Simulation summary

Crystal & Symmetry & Case & Functional & Result \\
\hline
ordered Ta$_{0.5}$Nb$_{0.5}$Co$_{2}$ & P-3m1 & -1% biaxial strain in the (0001) plane & GGA-PBE & density of electronic states g(E) within roughly 0.4 eV on either side of the Fermi level 1.479 states/eV per atom; spin polarisation of the electronic states near the Fermi level -6.86 %; max. atomic spin moment m$_{s}$ 0.530 Bohr magnetons; E$_{strain}$ 3.738 meV per atom; average in-plane stress (tensile positive) -4.059 GPa \\
Mg3CdZn2O6 & Cm & -1.5% uniaxial strain along [010] & GGA-PBEsol & atomic volume 12.5 Å^3/atom \\
Ga$_{2}$InSc$_{2}$Y$_{2}$N$_{7}$ & Imm2 & - & r2SCAN meta-GGA & largest In–ligand distance in the first coordination shell 2.383 Å \\
B$_{2}$PN & P-4m2 & - & PET-OMAD-S (machine-learned potential) & Voigt–Reuss–Hill shear modulus 188.5 GPa; polycrystalline Young's modulus (Hill) 440.9 GPa; elastic stiffness constant C$_{11}$ 436.4 GPa; elastic stiffness constant C$_{12}$ 58.93 GPa; elastic stiffness constant C$_{13}$ 134.3 GPa; elastic stiffness constant C$_{33}$ 491.4 GPa \\